Task: estimate the DFT (PBEsol) result for magnesium incorporated on the silver sublattice (MgAg) in rhombohedral AgNiTe2 in R-3m (1 in 7).
Answer: substitution energy -0.96 eV

Task: estimate the HSE06 hybrid DFT result for antimony incorporated on the germanium sublattice (SbGe) in triclinic Pt3Ge2Si2 in P-1 (1 in 10).
Answer: substitution energy 0.33 eV